Calculated properties

Within PBEsol, Ti3Pt2PdZn2Al (space group Amm2) is found to have a DOS near E_F (about ±0.2 eV) of 0.586 states/eV per atom, an isotropic shear modulus μ (Hill approximation) of 81.02 GPa, an isotropic Young's modulus in the Voigt–Reuss–Hill (VRH) scheme of 210.1 GPa, a ν_VRH of 0.296, a polycrystalline longitudinal sound velocity of 5.293 km s⁻¹ and a shear sound speed (polycrystalline) of 2.847 km s⁻¹.

Indium on the germanium site in rock-salt ThGe (1 out of 16) was studied in r²SCAN, where its DOS near E_F (about ±0.4 eV) equals 0.399 states/eV per atom.

IrSnSe (space group P21/c) was studied in LAK, where its computed smallest valence-to-conduction band gap at the same k-point equals 1.169 eV.

Within r²SCAN, Ba2Mg2Au2SiGe3 (space group C2) is found to have a density of 6.997 g/cc, a mean nearest-neighbor separation of 2.762 Å, a unit-cell parameter a of 6.414 Å, a b-axis lattice constant of 11.11 Å, a unit-cell parameter c of 6.413 Å and a β angle of the conventional unit cell of 90.56 deg.

Within HSE06, the (10-11) surface of Nb3N2 (space group R-3c) (6.5 Å film) is found to have a computed E_gap of 0.0 eV.

PdAuIn2 (space group P-3m1) was studied in r²SCAN, where its unit-cell parameter a equals 4.229 Å, its unit-cell parameter c equals 5.487 Å, its density equals 10.41 g/cc, its mean nearest-neighbor separation equals 2.751 Å and its smallest interatomic separation equals 2.744 Å.

Lead on the gallium site in TiGa2F8 (space group C2/m) (1 out of 6) was studied in LDA+U, where its net spin magnetization integrated over the cell equals 1 Bohr magnetons and its maximum site-projected spin moment equals 0.760 Bohr magnetons.

Within HSEsol, the SrCoNiP2 (100) surface (space group I-4m2) (7.6 Å slab) is found to have a DOS near E_F (about ±0.2 eV) of 0.248 states/eV per atom, a near-E_F spin polarization of 35.24 % and a maximum site-projected spin moment of 1.387 Bohr magnetons.

the HfNb2VC4 (100) surface (space group I4/mmm) (11.1 Å slab) was studied in r²SCAN, where its mean nearest-neighbor separation equals 2.127 Å, its separation of the film's two opposite outermost atomic planes equals 9.178 Å and its smallest interatomic separation equals 1.963 Å.

Within PBEsol, barium on the lanthanum site in La2PdCu3As4 (space group P-4m2) (1 out of 8) is found to have a DOS near E_F (about ±0.4 eV) of 0.330 states/eV per atom.

Pd4Cu (space group I4/mmm) was studied in HSE06, where its DOS near E_F (about ±0.2 eV) equals 1.029 states/eV per atom.

Within r²SCAN, a neutral Zr vacancy (next to 6 Al, 7 Ni and 1 Pd) in Zr2PdNi3Al2 (space group P3m1) (32-atom cell, from the pure elements) is found to have a defect formation energy of 4.5 eV.

Within r²SCAN, Ta2PtAl3 (space group R-3m) is found to have a unit-cell parameter a of 5.148 Å and a unit-cell parameter c of 12.11 Å.

the LuAgTe2 (10-10) surface (space group P-3m1) (11.1 Å slab) was studied in LDA (remark: doubtful: it includes the strain energy of another functional's geometry), where its surface formation energy equals 0.6 J m-2.

A neutral sulfur vacancy (site 2 of 7) in Ta2W2S7Te (space group P1) (supercell size: 24 atoms) was studied in r²SCAN, where its DOS near E_F (about ±0.4 eV) equals 0.415 states/eV per atom.

Within LDA (VWN), HfSnS2Te2 (space group P-3m1) (remark: doubtful) is found to have a DOS near E_F (about ±0.4 eV) of 0.227 states/eV per atom.

A neutral vanadium-on-iodine antisite defect in NbVI6 (space group P-31m) (supercell size: 24 atoms) was studied in HSE06+D3(BJ) (remark: doubtful), where its computed largest energy gap near the Fermi level equals 0.884 eV, its computed HOMO-LUMO gap equals 0.884 eV, its net spin magnetization integrated over the cell equals 6 Bohr magnetons and its maximum site-projected spin moment equals 2.602 Bohr magnetons.

GaSn15Si12Ge20 (space group P1) was studied in LDA, where its DOS near E_F (about ±0.4 eV) equals 0.110 states/eV per atom.

the Rh2O3 (010) surface (space group Pbcn) (10.3 Å slab) was studied in HSE06, where its IP equals 5.9 eV.

Within r²SCAN, a neutral cobalt interstitial in SrCo4O8 (space group R-3m) (26-atom supercell, referenced to the pure elements) is found to have a defect formation energy of -0.4 eV.

ordered MoSe0.75Te1.25 (space group Cm) was studied in rev-vdW-DF2, where its ΔH_f equals -0.4 eV per atom.

Mg2ZrTiO6 (space group P21/c) was studied in rigid-ion Morse (force field), where its bulk modulus B equals 179 GPa.

A neutral As vacancy in Fr2GeAs2 (space group C2/c) (30-atom cell) was studied in HSE06 (remark: doubtful), where its computed largest energy gap near the Fermi level equals 0.588 eV.

Zinc on the magnesium site (next to 3 Mg, 1 Pd and 3 Rh) in Mg6Rh2Pd (space group P-3m1) (1 out of 24) was studied in optB88-vdW (remark: doubtful: it includes the strain energy of another functional's geometry), where its substitution energy E_sub equals -0.1 eV.